Computed values

Within DD-r2SCAN, a C–Cu defect pair (C_O–Cu_i) in low quartz (silica) (net spin 1 μB at charge -2 and 0 μB at charge -3, in a metastable form at charge -2) (remark: one charge is never the lowest (negative U); an unsure charge correction) is found to have a ΔQ in the one-dimensional configuration coordinate diagram (-2/-3) of 1.86 amu^½ Å and a maximum ionic displacement between the -2 and -3 charge states of 0.11 Å.
a regular Si atom (as a self-trapping site) near the interface of SiO2 on Si(001) (4.0 Å into the amorphous SiO2 from interface 2, at a site bonded to 4 O, Fermi level at the VBM of Si) was studied in HSE06 hybrid DFT (remark: one site in one model; not checked against measurements), where its ΔEf for charge 0 relative to the neutral site as built equals 0.00 eV.
Within rev-vdW-DF2, Ru(acac)2(CO)2 adsorbed on Ru(10-15) precovered with 5.9 Si per nm² (1.69 nm² cell, acac: acetylacetonate) is found to have a shortest bond from adsorbate Ru to surface Ru of 2.88 Å, a shortest adsorbate-to-substrate O–Ru bond distance of 2.35 Å, a shortest adsorbate-to-substrate O–Si bond distance of 1.85 Å, a shortest adsorbate-to-substrate C–Ru bond distance of 1.90 Å, a maximum C-C bond length within the adsorbate of 1.51 Å and a longest Ru-O bond length in the adsorbate of 2.21 Å.
Within RPBE//rev-vdW-DF2, the reaction Ni(CH2CHCH2)(Cp)* → Ni(cyclo[CCHCHCHCH])(CH2CHCH2)* + H* on Ni/Si-terminated NiSi(111) precovered with 4.3 I per nm² (1.16 nm² cell) (remark: the barrier may be too high, as the path starts above the reactants' lowest state; the layer rearranges into a higher form than its reference, and a lower one may exist; it binds differently on the clean surface) is found to have a change in transition-state energy from the clean surface, with both energies relative to the gas of 1.16 eV.
An In atom (with a share of the trapped electrons; neighbours O at 2.11, 2.12, 2.18 and 2.28 Å; nearest metal Zn at 3.07 Å; 2.79 Å from the defect) at interstitial H (charge -1; as a hydroxyl; nearest metals Zn at 2.4 Å, Zn at 2.7 Å, Zn at 2.7 Å, In at 2.8 Å and In at 2.9 Å) in amorphous In-Zn mixed oxide with a molar In-to-Zn ratio of 2:1 was studied in r2SCAN meta-GGA (remark: such values missed their lab check, which had only other elements; a learned potential made the glass; it may ionize in a larger cell; metals trap two of the electrons, and in HSE06 such forms are almost never as stable as charge +1; includes a lasting rearrangement of the glass), where its ¹¹⁵In C_Q equals 179 MHz and its electric-field-gradient (EFG) asymmetry η equals 0.56.
hydroxylated bixbyite Y2O3 (111) slab, 3.1 bridging OH per nm², 2.1 OH per nm² replaced by Br (1.94 nm² cell) was studied in r2SCAN+rVV10 (remark: from a provisional projection), where its average Br–Y ICOHP of added Br bonded to 3 Y equals -2.00 eV and its ⟨ICOBI⟩(Br–Y), added Br, CN_Y = 3 equals 0.32.
An O atom (bonded to 4 In; to 3 In and 1 Ga without the defect; 3.23 Å from the defect) at interstitial H (charge -1; as a hydroxyl; nearest metals In at 2.4 Å, Ga at 2.4 Å, In at 2.6 Å, In at 2.6 Å and In at 3.1 Å) in amorphous In-Ga mixed oxide with a molar In-to-Ga ratio of 2:1 was studied in LAK on r2SCAN geometries (remark: such values missed their lab check; a learned potential made the glass; metals trap two of the electrons, and in HSE06 such forms are almost never as stable as charge +1; includes a lasting rearrangement of the glass; the sign means little, as η is near 1), where its ¹⁷O C_Q equals 2.55 MHz.
Interstitial Fe in alpha-Al2O3 (R-3c) (neutral, 2 unpaired electrons) was studied in DFT (PBEsol), where its Fe-O bond length (6 nearest O atoms) equals 2.13 Å, its Fe–O stretching force constant for the 6 nearest O neighbors equals 4.8 eV/Å², its Fe-Al bond length (2 nearest Al atoms) equals 2.13 Å and its Fe–Al stretching force constant for the 2 nearest Al neighbors equals 12.0 eV/Å².
The etch step H(g) → H (on its neighbour Si), with the surface's Si-Si parted (the first reaction of H• near the Si-Si back bond of (*Ge)(*GeCl)(*Si)SiCl) on Si0.5Ge0.5(100)(2×1) with one Cl per dimer atom (1.22 nm² cell) was studied in HSE06-D3(BJ)//r2SCAN+rVV10 with a ωB97M-V cluster correction (remark: r2SCAN+rVV10 missed its lab check on barriers; a lower path may exist; another bond may react more easily; one random arrangement of the alloy; semilocal DFT tends to lower or remove radicals' barriers; the saddle may be that of another motion), where its Ea from the adsorbed state equals 0.08 eV, its ETS relative to the separated reactants equals 0.06 eV, its barrier height for the reverse reaction equals 1.02 eV and its effective barrier, defined as the largest rise from any state to a later state equals 0.08 eV.
Within r2SCAN meta-GGA, K at the Li position (KLi) in rhombohedral lithium niobate (R3c, rhombohedral) (remark: this charge state isn't settled) is found to have a Bader charge on K for defect charge state q = -1 of 0.78 e.
polar orthorhombic (Pca2_1) HfO2, Sr on 3.12% of cation sites, compensating O vacancies on 1.56% of O sites, uncompensated O vacancies on 1.56% of O sites (stress-free, one quasi-random Hf31SrO62 cell) was studied in r2SCAN meta-GGA (remark: not checked against measurements), where its a equals 5.254 Å, its unit-cell edge b equals 5.031 Å and its c-axis lattice parameter equals 5.076 Å.
A Ga-site vacancy (VGa) in zinc-blende gallium phosphide (F-43m, cubic) (net spin 2 μB at charge -1 and 1 μB at charge -2) was studied in DD-r2SCAN (remark: such values missed their lab check), where its vertical emission energy for recombination of a conduction band electron with the defect in charge state -1 equals 1.23 eV, its optical ionization energy (vertical) for electron detrapping from charge -2 equals 1.66 eV, its vertical PL energy, valence band hole captured by the defect at q = -2 equals 0.70 eV and its vertical valence-band-to-defect transition energy, initial charge -1 equals 1.12 eV.
gaseous Hf(SiH3)(NMe2)3⁻ (doublet, anion of: tris(dimethylamido)(silyl)hafnium) was studied in ωB97X-D3(BJ) (remark: the ion is at best metastable), where its algebraically smallest sum of Hirshfeld atomic spin populations over one NMe2 ligand equals 0.04 and its highest Hirshfeld spin population of any NMe2 group equals 0.07.
Within r2SCAN+rVV10//rev-vdW-DF2, *CH2C(O)CHC(CH)O → *CH2C(O)CHC(C)O + *H over Rh(100) (remark: the same calculation in rev-vdW-DF2 missed its lab check) is found to have an activation barrier relative to the adsorbed reactant of 0.69 eV.
Within optB86b-vdW on r2SCAN geometries, vanadium diffusion by exchange with a vacancy in cubic OsAl (Pm-3m, cubic) (starting from V on Os's site and a vacancy of Os, whose lowest pair has V moved to Al's site, rich limits set by the pure elements or spontaneous vacancies, ignoring other compounds) (remark: the same calculation in r2SCAN missed its lab check; an upper bound; diffusion in real samples may be far faster) is found to have an activation energy of diffusion with equilibrium vacancies, Os-rich of 3.61 eV and an activation energy of diffusion with equilibrium vacancies, Al-rich of 2.87 eV.
Within ωB97X-D3(BJ), the gas-phase protolysis Pt(CH3)2(cod) + CH3CH2OH → Pt(CH3CH2O)(CH3)(cod) + CH4 (cod: 1,5-cyclooctadiene) is found to have a change in entropy from reactants to products at 298 K and 1 bar of -37.2 J/(mol K) and a zero-point energy correction to the reaction enthalpy of -1.8 kJ/mol.
Within HSE06 on r2SCAN geometries, a Ga atom (bonded to 5 O at 1.86 to 2.08 Å) in amorphous Ga-Zn mixed oxide with a molar Ga-to-Zn ratio of 5:1 (defect-free, quenched sample 5) (remark: such values missed their lab check; a learned potential made the glass) is found to have a C_Q (e²qQ/h) of ⁷¹Ga of -19.9 MHz.
gaseous SiBrI3 (name: bromotriiodosilane) was studied in G0W0@ωB97X-D3(BJ)//ωB97X-D3(BJ), where its binding energy of occupied level 7, counted from the highest, with levels of like energy grouped equals 16.6 eV.
A Zn atom (bonded to 3 O; to 4 O without the defect; 2.05 Å from the defect) at an O vacancy with one H 2.6 Å away (charge -1; as H on metal; the missing O was bonded to 4 Zn; the metals nearest to the vacant site are Zn at 1.5 Å, Zn at 1.6 Å, Zn at 1.8 Å, Zn at 2.1 Å and Zn at 3.5 Å) in amorphous Ga-Zn oxide (Ga:Zn = 1:2) was studied in r2SCAN meta-GGA (remark: not checked against measurements; a learned potential made the glass; metals trap two of the electrons, and in HSE06 such forms are almost never as stable as charge +1; without the cell's charged background, about 0.2 eV higher per unit of positive charge; with the core hole its sign may differ), where its initial-state zinc 1s core-electron binding energy minus its mean value in the film without defects equals 0.90 eV and its initial-state Zn 1s core-level binding energy shift relative to the same atom in the defect-free structure equals 0.36 eV.
Within r2SCAN+rVV10, a gain peak (mostly the As-H stretch of AsH2 bonded to Si) in the infrared difference spectrum (after less before, reacting groups only, field normal to the surface, 20 cm-1 line width) of the step AsH3(g) → AsH2* + H* (at the two atoms of one dimer (bare Si and bare Sn)) on adsorbate-free Si(001)-(2x1) (2.4 nm² cell) (remark: the product may have lower forms) is found to have a ν̃_harm of 2148 1/cm.
Ba on Hf's site next to interstitial Cu in monoclinic HfO2 (P21/c) (charge -1) was studied in r2SCAN meta-GGA, where its net atomic charge from Bader analysis for one Hf atom 2.8 Å from the center of the defect equals 2.59 e, its net atomic charge from Bader analysis for one Hf atom 3.1 Å from the center of the defect equals 2.56 e, its net atomic charge from Bader analysis for one O atom 3.2 Å from the center of the defect equals -1.35 e, its net atomic charge from Bader analysis for one O atom 3.3 Å from the center of the defect equals -1.30 e, its net atomic charge from Bader analysis for one O atom 3.5 Å from the center of the defect equals -1.33 e and its net atomic charge from Bader analysis for one O atom 3.6 Å from the center of the defect equals -1.30 e.
Within DD-r2SCAN, S on O's site in rutile SnO2 (P42/mnm) (net spin 0 μB at charge +6 and 1 μB at charge +5, in a metastable form at charge +5) (remark: it has rearranged away from the named sites; one charge is never the lowest (negative U); the same atoms are lower as another defect; an unsure charge correction; one vibration describes it poorly; such values missed their lab check) is found to have a Huang–Rhys factor in charge state +6, starting from the geometry of charge state +5 of 48, a ħΩ (charge +6, +6/+5 configuration coordinate) of 60 meV and a ħΩ (charge +5, +6/+5 configuration coordinate) of 25 meV.
A Mo–H defect pair (Mo_W–H_i) in 2H-tungsten disulfide (2H polytype, at the measured lattice, charge 0, Cs symmetry, local vibrational mode: the 4th highest of 4, mostly of atoms other than the defect's H, in a phonon gap) was studied in r2SCAN meta-GGA (remark: its lab check passed, but had no case like this), where its ν_harm equals 239 1/cm, its harmonic vibrational frequency of the deuterated defect (H → D) equals 233 1/cm and its harmonic frequency with ³⁴S substituted for ³²S at a site 1.40 Å from the defect's H equals 234 1/cm.
Within a collision-limit estimate on CCSD(T)//PBE0-D3(BJ), the gas-phase reaction [Lu(OMe)3]2 → 2 Lu(OMe)3 (remark: not checked against measurements) is found to have a log10(k∞,max/s⁻¹) at 200 °C of -12.6, a log10(k∞,max/s⁻¹) at 300 °C of -7.0 and a log10(k∞,max/s⁻¹) at 400 °C of -3.0.